DFT results

Compound & Space group & Theory & Bulk modulus [GPa] \\
\hline
orthorhombic In2ZnRh2La & Cccm & PET-OMat-S (machine-learned potential) & 95 \\
Sr6PbO8 & Fm-3m & DFT-PBEsol & 87 \\
cubic Cu4ScMg & F-43m & HISS & 97 \\
monoclinic Zn2CdMgTe3S & Cm & SevenNet-0+D3(BJ) (machine-learned potential) & 47 \\
tetragonal Ga2In2AsSb3 & P-4m2 & DFT-HSE06 & 51 \\
cubic HfSnF6 & Fm-3m & DFT-PBEsol & 56 \\
KIrS2 & P-3m1 & DFT-PBEsol & 78 \\
rhombohedral W2Hf3 & R-3m & DFT-PBEsol & 159 \\
cubic Cs2SiH6 & Fm-3m & DFT-r2SCAN & 18 \\
trigonal Zn2Ag2MgSr & P-3m1 & PET-OMat-S (machine-learned potential) & 45 \\
hexagonal ZrHf3 & P-6m2 & DFT-HSE06 & 107 \\
orthorhombic CuIr4Ta3 & Pmmm & DFT-HSE06 & 290 \\
orthorhombic Zn2SiO4 & Pbam & PET-MAD-S 1.6+D3(BJ) (machine-learned potential) & 189 \\
tetragonal Ca3BaO4 & P4/mmm & DFT (LDA) & 106 \\
Cd2Hg2ZnS5 & Imm2 & Stillinger-Weber (force field) & 69 \\
tetragonal Ga2Hf6C & P4/mmm & DFT-PBEsol & 134 \\
monoclinic NbAlO4 & P2/c & PET-OMAD-S (machine-learned potential) & 205 \\
LaCuP & I41md & PET-MAD-S 1.6 (machine-learned potential) & 89 \\
trigonal In2AuPd2 & P3m1 & PET-OMat-S (machine-learned potential) & 93 \\
tetragonal HgPdSc4 & P4/mmm & DFT-PBEsol & 79 \\
triclinic Sn2HgMgAsP3 & P1 & DFT-PBEsol & 60 \\
tetragonal Zn2OsY3 & P4/mmm & optB88-vdW & 78 \\
triclinic SnAuPd2Ag2 & P1 & DFT-PBEsol & 148 \\
monoclinic AlGaIn2Sb4 & Cm & DFT-PBEsol & 46 \\
monoclinic Ga2AgS3I & Cm & MACE-MPA-0+D3(BJ) (machine-learned potential) & 43 \\
rhombohedral MgBaF2 & R-3m & DFT (LDA) & 52 \\
LaCuBi2 & P4/nmm & DFT-HSE06 & 61 \\
cubic SnAlPd & F-43m & PET-OMAD-S (machine-learned potential) & 97 \\
trigonal Pt2SnSSe5 & P3m1 & rVV10 & 47 \\
hexagonal AgRbTe & P-6m2 & vdW-DF3-opt2 & 27 \\
Ru2PtAl3 & Cmmm & PET-OMAD-S (machine-learned potential) & 201 \\
Ga2SeS4 & C2/m & rVV10 & 24 \\